Calculated properties

Task: estimate the rev-vdW-DF2 result for SnZnSe2 (space group P63mc) (remark: without LO-TO splitting).
Answer: ω_max(Γ) 225 cm-1

Q: What does PBEsol give for Ba₂CuZn (space group R3m, rhombohedral) (at a pressure of 4.5 GPa) (remark: without LO-TO splitting)?
A: The ω_max(Γ) is 174 cm-1.

Task: estimate the PBEsol result for ordered Sn₀.₇₅Ge₀.₂₅O₂ (space group P4̄m2, tetragonal) (remark: without LO-TO splitting).
Answer: ω_max(Γ) 761 cm-1

Q: What does r²SCAN give for BaIn₂Ga₂ (space group I4/mmm, tetragonal) (at a pressure of 6 GPa) (remark: without LO-TO splitting)?
A: The ω_max(Γ) is 248 cm-1.

Task: estimate the optB88-vdW result for ZrTiGe₂O₈ (space group Immm, orthorhombic) (at a pressure of 5 GPa) (remark: without LO-TO splitting).
Answer: ω_max(Γ) 816 cm-1

Q: What does PET-MAD-S 1.6 (machine-learned potential) give for MgSnZn₂Te₄ (space group C2/m, monoclinic) (constrained to the CdSnZn₂Te₄ lattice) (remark: without LO-TO splitting)?
A: The ω_max(Γ) is 198 cm-1.

Task: estimate the PET-OMat-S (machine-learned potential) result for Ta₅Cu (space group C2/m, monoclinic) (remark: without LO-TO splitting).
Answer: ω_max(Γ) 172 cm-1

Task: estimate the r²SCAN result for MoIr₅ (space group Cmmm, orthorhombic) (constrained to the CrIr₅ lattice) (remark: without LO-TO splitting).
Answer: ω_max(Γ) 242 cm-1

Q: What does PET-OMat-S (machine-learned potential) give for PbMoF₆ (space group R3̄, rhombohedral) (remark: without LO-TO splitting)?
A: The ω_max(Γ) is 561 cm-1.

Q: What does LDA give for BaCu₂Al (space group R3̄m, rhombohedral) (+2.25% uniaxial deformation along [0001]) (remark: without LO-TO splitting)?
A: The ω_max(Γ) is 340 cm-1.

Task: estimate the PBEsol result for KCdSbBrCl₅ (space group P1, triclinic) (remark: without LO-TO splitting).
Answer: ω_max(Γ) 238 cm-1

Q: What does r²SCAN give for ordered ScTe₀.₅S₀.₅ (space group R3m, rhombohedral) ((112̄0) in-plane biaxial strain of +2%, no out-of-plane cell relaxation) (remark: without LO-TO splitting)?
A: The ω_max(Γ) is 313 cm-1.

Task: estimate the PBEsol result for Ir₂AlSi (space group Fm3̄m, cubic) (remark: without LO-TO splitting).
Answer: ω_max(Γ) 333 cm-1

Q: What does r²SCAN give for GeTiO₄ (space group Cc, monoclinic) (remark: without LO-TO splitting)?
A: The ω_max(Γ) is 1023 cm-1.

Q: What does r²SCAN give for CoCu2In2 (space group P3m1) (at 16 GPa) (remark: without LO-TO splitting)?
A: The ω_max(Γ) is 259 cm-1.

Task: estimate the r²SCAN result for Cd₃PBrI₂ (space group Pm, monoclinic) (remark: without LO-TO splitting).
Answer: ω_max(Γ) 344 cm-1